First-principles data

r2SCAN+rVV10 gives the etch step *Zr + *OH + HCl(g) → *Zr-Cl + H2O(g) (HCl turning OH into H2O; once the site has reacted with 1 HCl) on pristine monoclinic ZrO₂(1̄11) (1.33 nm² cell) (remark: other bonds change too) a zero-point energy correction to the reaction energy, from separated reactants to separated products of 0.04 eV.
r2SCAN+rVV10 predicts that the reaction Ge2H6(g) → GeH3* + GeH3* (dissociative adsorption; GeH3 goes to the Ge atom and GeH3 to the Si atom) at two neighbouring rebonded atoms at a step's foot (bare Si and bare Ge) on otherwise H-covered Si(001)-2×1 with rebonded SB steps (4.73 nm² cell) (remark: other bonds change too; the product isn't quite the equation's) has a ZPE contribution to the overall reaction energy, from the separated reactants to the product of -0.02 eV.
r2SCAN+rVV10 gives the ligand transfer F* + GeCl4 → Cl* + GeFCl3, which hands Cl to a top Al atom (originally bonded to 3 O and 3 F) on fluorinated α-Al2O3(0001), with 15.3 F per nm² (1.37 nm² cell) (remark: a surface atom is also pulled from its site; the product has a lower form) a zero-point energy correction to the reaction energy, from separated reactants to separated products of -0.02 eV.
r2SCAN+rVV10 predicts that the reaction Si-O + H2O → Si-OH + H-O of one molecule with one Si-O bond in HfSiO₄ with an amorphous structure (at one 1.61 Å bond picked as typical, with the attacked Si bonded to 4 O, and the leaving O to 1 Si and 2 Hf at angles of 96° and 159° to the bond) (remark: a learned potential made the glass; other bonds change too; the attacked bond doesn't fully break) has a ZPVE contribution to the reaction energy ΔE_r (w.r.t. the gas-phase reactant and guest-free glass) of 0.13 eV.
r2SCAN+rVV10 predicts that the etch step (*Si)SiBr3 → *SiBr + SiBr2(g) (SiBr2 leaving; once the site has reacted with 2 HBr) on (100) silicon with a 2×1 dimer reconstruction and every dimer atom singly H-terminated (1.18 nm² cell) (remark: may include the relief of strain in an etched pit) has a zero-point correction to the reaction energy (to the separated products) of -0.05 eV.
r2SCAN+rVV10 predicts that the ligand transfer F* + Hhfac → hfac* + HF, which hands hfac to a top Al atom (originally bonded to 5 F) on amorphous-state AlF₃ (1.39 nm² cell) (remark: one site of one small amorphous model; the product has a lower form) has a zero-point energy correction to the reaction energy, from separated reactants to separated products of -0.11 eV.
r2SCAN+rVV10 predicts that the etch step (*N)2(*NH)SiF + PF5(g) → (*N)2SiF2···*NH(PF4) (PF5 adding across the Si-N back bond (to *NH)) on β-Si₃N₄(0001) with NH₂ and NH coverages of 6.0 and 6.0 nm⁻² (1.50 nm² cell) (remark: other bonds change too) has a ZPE(product) − ZPE(separated reactants) of 0.00 eV.
r2SCAN+rVV10 gives the ligand transfer F* + GaCl3 → Cl* + GaFCl2, which hands Cl to a top Zn atom (originally bonded to 4 F and 1 O) on fluorinated ZnO(101̄0) in the wurtzite structure, 11.9×10¹⁴ F/cm² (1.34 nm² cell) (remark: a surface atom is also pulled from its site; other bonds change too; the product has a lower form; the surface is metastable, as it has a lower form) a zero-point energy correction to the reaction energy, from separated reactants to separated products of 0.02 eV.
r2SCAN+rVV10 gives the ligand transfer F* + BCl3 → Cl* + BFCl2, which hands Cl to a top Ga atom (originally bonded to 3 F and 2 O; already with 1 Cl in place of as many F) on fluorinated (010)-oriented beta-phase Ga₂O₃, fluorine areal density 11.6×10¹⁴ cm⁻² (1.37 nm² cell) (remark: the ligand ends on another atom; the surface is metastable, as it has a lower form) a zero-point energy correction to the reaction energy, from separated reactants to separated products of 0.02 eV.
r2SCAN+rVV10 gives the reaction N (adatom) + Si (top layer) → N (top layer) + Si (adatom) (an adatom's exchange into the top layer) on clean strained-Si (001) surface (2×1, +1.5% in-plane strain) (2.44 nm² cell) a ZPE correction to the reaction energy of -0.03 eV.
r2SCAN+rVV10 predicts that the reaction As (second layer) + Si (top layer) → As (top layer) + Si (second layer) (direct exchange between the top two layers; the two bonded atoms swap places directly, with no adatom or vacancy to help) on clean strained-Si (001) surface (2×1, +1.5% in-plane strain) (2.44 nm² cell) (remark: a bare dimer is flat rather than buckled in some state; on this stretched face a flat dimer may be lower) has a ZPE correction to the reaction energy of 0.02 eV.
r2SCAN+rVV10 gives the reaction Br* + H* → HBr (ligand's removal by adsorbed hydrogen; following HBr → Br* + H*) on Rh(111) surface, no adsorbates or surface termination groups (0.99 nm² cell) (remark: r2SCAN+rVV10's magnetism here may be an artefact) a zero-point vibrational contribution to the energy of reaction to the separated products of -0.02 eV.